Formula & Symmetry & Method & Result \\
\hline
arcanite (dipotassium sulfate) & - & r2SCAN & B$_{0}$ 34 GPa \\
Li$_{5}$ThP$_{3}$ & Cmcm & r2SCAN & Li–P nearest-neighbor distance 2.46 Å; nearest-neighbour spacing d(Li–Li) 2.56 Å; Th–P nearest-neighbor distance 2.94 Å \\